[PBEsol ΔSCF on r²SCAN+rVV10 geometries] clean (001) face of TiSi2 in the C54 structure, C atom (bonded to H, 2 C and Ru, and to Ti of the surface) of intact adsorbed RuCp2, coverage 0.64 per nm² (remark: not checked against measurements; the thin slab distorts; the surface is metastable, as it has a lower form; partly dissociated, with a bond stretched by over 18%; a bond of the surface opens): core-level C 1s binding-energy shift (relative to C bonded to H, 2 C and Ru in gaseous RuCp2, after adding the adsorbate-free surface's work function) = -1.83 eV
[GGA-PBEsol] Al3Ti (I4/mmm), antisite mixing between the sublattices, D022 structure, long-range order parameter 0.89, where 1 is ordered and 0 random, begun with parallel moments (remark: relaxed without spin): rough share of the projected density of states at the Fermi level (on Ti) = 88 %, rough share of the projected density of states at the Fermi level (on Al) = 12 %
[r²SCAN on HSE06 geometries] bixbyite In2O3 (Ia-3), (Ga_In + Ga_In) complex, charge +1, spin 1/2, on the In site with 6 O at a mean 2.18 Å and the In site with 6 O at a mean 2.19 Å, about C1 symmetry, nucleus: Ga with 6 O at 1.97 to 2.09 Å, part of the defect, 2.08 Å from the atom with the most spin (remark: the isotropic part lacks core polarization; in a test radical the isotropic part was over 25% off the all-electron value): isotropic ⁶⁹Ga hyperfine coupling a = -52.8 MHz, axial ⁶⁹Ga hyperfine coupling b (A∥ = a + 2b) = 0.76 MHz
[r²SCAN] θ-Al2O3 (C2/m), point defect Pt_i, in the lowest form on its migration path (remark: not checked against measurements): relaxation volume (charge 0) = 19.6 Å³